Computed values

Q: What does rev-vdW-DF2 give for CO<sub>2</sub> adsorbed on Ru(10-15) already carrying 14.8 O adatoms per square nanometre (1.35 nm² cell) (remark: this method missed its lab check on clean surfaces; the search may have missed a lower arrangement of the layer)?
A: The adsorption energy (negative if bound) is -0.23 eV.

Task: estimate the r2SCAN+rVV10//rev-vdW-DF2 result for MoO<sub>2</sub>I<sub>2</sub> adsorbed on Mo(321) already carrying 5.4 I adatoms per square nanometre (1.11 nm² cell) (remark: the same calculation in rev-vdW-DF2 missed its lab check on clean surfaces; the layer rearranges into a higher form than its reference, and a lower one may exist).
Answer: adsorption energy (negative if bound) -4.62 eV

Task: estimate the RPBE//rev-vdW-DF2 result for SiH<sub>2</sub>I<sub>2</sub> on silicon-terminated tetragonal MoSi<sub>2</sub>(112) with a pre-existing (CH<sub>3</sub>)<sub>3</sub>CN coverage of 2.4 per nm² (1.65 nm² cell) (remark: the same calculation in rev-vdW-DF2 missed its lab check on clean surfaces).
Answer: adsorption energy (negative if bound) 0.23 eV

Task: estimate the RPBE-D3//r2SCAN+rVV10 result for CoCp(CO)2 adsorbed on chlorinated rutile TiO2(110), with 2.6 terminal Cl and 2.6 bridging Cl per nm² (coverage 0.87 per nm², intact) (remark: not checked against measurements; depends on the slab's thickness).
Answer: adsorption energy (negative if bound) -0.83 eV